Computed values

Crystal, Symmetry, Functional, Result, lab value
rhombohedral InBiN2, No. 166, PET-OMat-S (machine-learned potential), C44 56.58 GPa; ν_VRH 0.330; longitudinal acoustic velocity (polycrystalline average) 4.863 km/s; polycrystalline shear wave velocity 2.447 km/s; Debye temperature Θ_D from the average sound velocity 331.3 K, -
Sn2Si3CGe4, R3m, PET-OMAD-S (machine-learned potential), C44 37.42 GPa; ν_VRH 0.267; Vickers hardness (empirical model) 6.221 GPa; longitudinal acoustic velocity (polycrystalline average) 5.175 km/s; polycrystalline shear wave velocity 2.917 km/s; Debye temperature Θ_D from the average sound velocity 347.9 K, -
tetragonal Sc2AlN3, No. 139, PET-MAD-S 1.6 (machine-learned potential), C44 197.7 GPa; ν_VRH 0.163; longitudinal acoustic velocity (polycrystalline average) 10.14 km/s; polycrystalline shear wave velocity 6.437 km/s; Debye temperature Θ_D from the average sound velocity 965.6 K, -
hexagonal TiSiC2, No. 186, MACE-MPA-0 (machine-learned potential), C44 62.83 GPa, -
CuPt-ordered Ga2PAs, -, MACE-MPA-0 (machine-learned potential), C44 36.55 GPa; ν_VRH 0.271; Vickers hardness (empirical model) 6.081 GPa; longitudinal acoustic velocity (polycrystalline average) 5.287 km/s; polycrystalline shear wave velocity 2.963 km/s; Debye temperature Θ_D from the average sound velocity 349.3 K, -
2H-aluminium nitride, -, MACE-MPA-0 (machine-learned potential), C44 101.3 GPa, C44 = 125 GPa
trigonal Hg4SeTe3, No. 156, SevenNet-l3i5 (machine-learned potential), C44 9.87 GPa; ν_VRH 0.357; longitudinal acoustic velocity (polycrystalline average) 2.594 km/s; polycrystalline shear wave velocity 1.223 km/s; Debye temperature Θ_D from the average sound velocity 124.7 K, -
rhombohedral Sn2SSe, No. 166, DFT-PBEsol, C44 50.88 GPa; ν_VRH 0.273; longitudinal acoustic velocity (polycrystalline average) 4.134 km/s; polycrystalline shear wave velocity 2.312 km/s; Debye temperature Θ_D from the average sound velocity 262.1 K, -